1. Ta3Ag2, (110) film, about 7 Å thick: HSE06 hybrid DFT calculated band gap 0.0 eV
2. ErVO4 in I41/a: HISS calculated band gap 5.0 eV
3. PtU(001) slab in Cmcm, 7.9 Å film: DFT-LDA calculated band gap 0.0 eV; vs expt.: bulk PtU (phase not stated): band gap 0 eV (a metal, no gap)
4. N<sub>6</sub>TiY<sub>5</sub>(010) slab in C2/m, 15.1 Å film: DFT-LDA calculated band gap 0.0 eV
5. AlO<sub>8</sub>ScTa<sub>2</sub> in P1: HSE06 hybrid DFT calculated band gap 4.7 eV
6. LaP<sub>2</sub>Rh<sub>2</sub>(100) slab in I4/mmm, 4.1 Å film: r2SCAN meta-GGA calculated band gap 0.0 eV
7. Al<sub>3</sub>GaInP<sub>5</sub>(11-20) slab in R3m, 3.9 Å film: HSE03 calculated band gap 2.7 eV
8. Ag<sub>8</sub>Y<sub>3</sub>, (001)-oriented slab, about 11 Å thick ({210} on the underlying cubic axes), with Li for the outermost Ag: HSE12s calculated band gap 0.0 eV
9. Bi<sub>3</sub>S<sub>6</sub>Sc in P2<sub>1</sub>/m: r2SCAN meta-GGA calculated band gap 1.2 eV
10. K2NiCl5 in I4mm: HSE06 hybrid DFT calculated band gap 1.7 eV
11. AlTe, atomically thin sheet: HSE06@PBE calculated band gap 2.5 eV
12. FO<sub>3</sub>SeY(001) slab in P2<sub>1</sub>/c, 10.6 Å film: vdW-DF3-opt2 calculated band gap 4.0 eV